Computed values

formula; symmetry; case; method; remark; Seebeck coefficient at 300 K and a carrier concentration of 1e+18 cm⁻³ [μV/K]; Seebeck coefficient at 300 K and a carrier concentration of 1e+19 cm⁻³ [μV/K]; Seebeck coefficient at 300 K and a carrier concentration of 1e+20 cm⁻³ [μV/K]; Seebeck coefficient at 300 K and a carrier concentration of 1e+21 cm⁻³ [μV/K]
MgZnSe2; P3m1, #156; holes; HSE06+SOC; -; 563; 366; 178; 51
CuIrSiS4; Imma, #74; holes; r²SCAN+SOC; The undoped crystal's own electrons and holes change the coefficient by 10 μV/K or more up to 10¹⁸ per cm³ at 900 K, and the second set's often at heavier doping and lower temperature too. Those values hang on the gap, and on giving electrons and holes the same relaxation time. r2SCAN usually makes a gap too narrow. HSE06 gives these bands a gap of 2.05 eV; 706; 508; 311; 127
Sc2GeTe4; C2/m, #12; electrons; r²SCAN+SOC; The undoped crystal's own electrons and holes change the coefficient by 10 μV/K or more up to 10¹⁹ per cm³ at 600 K and up to 10²⁰ at 900 K, and the second set's often at heavier doping and lower temperature too. Those values hang on the gap, and on giving electrons and holes the same relaxation time. r2SCAN usually makes a gap too narrow. HSE06 gives these bands a gap of 0.66 eV; -487; -297; -145; -35
CoIn3; P42/mnm, #136; holes; r²SCAN+SOC; The undoped crystal's own electrons and holes change the coefficient by 10 μV/K or more up to 10²¹ per cm³ at 300 K, up to 10²¹ at 600 K and up to 10²¹ at 900 K, and the second set's often at heavier doping and lower temperature too. Those values, of which some even have their sign reversed, hang on the overlap, and on giving electrons and holes the same relaxation time; -6; -6; -6; -12
Pt3Bi2Se2; I213, #199; holes; r²SCAN+SOC; The undoped crystal's own electrons and holes change the coefficient by 10 μV/K or more up to 10²¹ per cm³ at 300 K, up to 10²¹ at 600 K and up to 10²¹ at 900 K, and the second set's often at heavier doping and lower temperature too. Those values, of which some even have their sign reversed, hang on the overlap, and on giving electrons and holes the same relaxation time. r2SCAN can close a real gap. HSE06 gives these bands no gap; -7; -7; -7; -7
Sr2Sc2O5; P4/mmm; holes; HSE06+SOC; -; 577; 379; 183; 51
PdSiSe3; C2/m, #12; electrons; r²SCAN+SOC; The undoped crystal's own electrons and holes change the coefficient by 10 μV/K or more up to 10¹⁸ per cm³ at 900 K, and the second set's often at heavier doping and lower temperature too. Those values hang on the gap, and on giving electrons and holes the same relaxation time. r2SCAN usually makes a gap too narrow. HSE06 gives these bands a gap of 1.82 eV; -467; -273; -114; -41
hexagonal LaCl3; P63/m; holes; r²SCAN+SOC; -; 709; 511; 315; 130